Computed values

β-Si3N4(0001) terminated with 6.0 NH2 and 6.0 NH groups per nm², reaction N-Hf(C5H5)(NMe2)2* + NH3 → N-Hf(C5H5)(NH2)(NMe2)* + HNMe2 (co-reactant's ligand exchange; following N-H* + HfCp(NMe2)3 → N-Hf(C5H5)(NMe2)2* + HNMe2; the grafted Hf is bonded to one NH of the surface), 1.50 nm² cell
functional: r²SCAN+rVV10
remark: this method missed its lab check on barriers
activation barrier from the adsorbed state: 0.72 eV
TS energy vs. separated reactants: 0.38 eV
E_b,rev referenced to the adsorbed products: 0.34 eV
E_a,overall incl. desorption (largest energy increase from any state to a later one): 0.72 eV

vacancy-compensated Ba-doped Pca2₁ ZrO2, Ba on 3.12% of cation sites and vacancies on 1.56% of O sites, clamped to the polar phase's (111) plane at +3% biaxial strain, in its own lowest orientation, one quasi-random Zr31BaO63 cell
functional: DFT-LDA
remark: not checked against measurements
short lattice constant of the pseudocubic cell: 5.083 Å
middle pseudocubic lattice parameter: 5.103 Å
longest pseudocubic axis: 5.292 Å

Fe-doped antipolar orthorhombic Pbca Hf0.5Zr0.5O2 with 6.25% Fe on the cation sites and 1.56% charge-compensating O vacancies on the O sites, stress-free, one quasi-random Hf15Zr15Fe2O63 cell
functional: DFT (r2SCAN)
remark: not checked against measurements
calculated bandgap energy (counting any defect levels): 2.0 eV

Ta(CO)3 adsorbed on Al-terminated Al3Ta(110)
functional: rev-vdW-DF2
d_min(Ta–Al), adsorbate Ta to surface Al: 2.63 Å
Ta-C bond length of the adsorbed species: 2.07 Å
C-O bond length of the adsorbed species: 1.17 Å

the gas-phase dissociative ionization e⁻ + Cu(nacnac)(CO) → Cu(CO)⁺ + nacnac + 2 e⁻, nacnac: N,N'-dimethyl-2,4-pentanediiminato
functional: r²SCAN-D4//ωB97X-D3(BJ)
remark: not checked against measurements
reaction threshold energy from thermochemistry at 0 K: 11.66 eV

hydrogen atom bound to the bare nickel(100) surface, coverage 1.04 per nm²
functional: rev-vdW-DF2
remark: the same calculation in r2SCAN+rVV10 missed its lab check
adsorption energy, defined as E(adsorbate/surface) − E(surface) − E(free adsorbate): -2.91 eV
adsorption energy relative to ½ H2: -0.48 eV

alpha-cristobalite SiO2 (101) surface carrying 4.9 × 10¹⁴ single silanols/cm², band of the O-H stretch of OH bonded to Si (the lower in wavenumber of 2 such; one mode per cell) at the reacting site before the step O-SiH2I* + H2O → O-SiH2(OH)* + HI (earlier: SiH2I2 binds at O-H and loses I as HI), 1.6 nm² cell
functional: rev-vdW-DF2
remark: such values missed their lab check in r2SCAN+rVV10
harmonic normal-mode frequency: 3542 cm⁻¹

aluminum replacing hafnium paired with a vacancy of oxygen at the 180-degree domain wall on (100) in polar orthorhombic (Pca21) Hf0.5Zr0.5O2, with the tetragonal pattern kept and the polar layers in register, cations ordered in planes that alternate along c, charge +1, defect at (0, 0, 0) and (0.25, -0.25, -0.25) of the non-polar parent's cell, 3-fold O site, one defect per 51 Å² of wall, wall moving with oxygen staying in its cation tetrahedron
functional: LDA on r²SCAN+rVV10 geometries
remark: not checked against measurements; the wall slides freely from some places; the fixed cell favours places midway through a step; depends on the cell's width; uncorrected for its images' field, which can attract the wall
overall activation energy for the domain wall to cross the defect, easier direction: 0.767 eV
highest overall energy barrier for domain-wall motion past the defect in the harder direction: 1.099 eV

rutile-phase TiO2 containing 2 Al in place of Ti and 1 vacant O site per 8 formula units, lowest arrangement found, (101) film clamped to the lattice of RuO2, space group P1, the ideal rutile cell's axes
functional: r²SCAN+rVV10
remark: not checked against measurements
a: 4.567 Å
b: 4.467 Å
lattice parameter c: 2.960 Å
V_f.u.: 30.18 Å^3
largest cell-angle deviation Δθ_max from 90°: 1.6 deg

InGaZnO4 (P2/m), vacancy of O, with its cations ordered, on the O site with 1 Ga + 3 In neighbours at a mean 2.15 Å, net spin 0 μB at charge +2 and 1 μB at charge +1, in a metastable form at charge +1
functional: HISS
remark: one charge is never the lowest (negative U); from an extrapolated curve; such barriers missed their lab check, and real ones can be far lower
classical electron-capture energy barrier from the crossing of the configuration-coordinate curves, initial charge +2: 0.06 eV
ΔE_b for e⁻ capture (Marcus), initial charge state +2: 0.07 eV
Marcus barrier for hole capture in charge state +1: 1.51 eV

4H-SiC, substitutional Zn impurity at the Si site, on the 2b site with 4 C neighbours at a mean 1.89 Å
functional: DFT (r2SCAN)
remark: the spin is unsure; this charge state isn't settled
local magnetic moment on the Zn atom in charge state 0, within its PAW sphere: 0.16 μ_B

gaseous Fe(allyl)2, name: bis(allyl)iron
functional: PBE0-D3(BJ)//ωB97X-D3(BJ)
remark: not checked against measurements; a ground state's spin is unsure
adiabatic electron affinity: 0.32 eV
E(neutral) − E(anion) at the anion's equilibrium geometry: 1.22 eV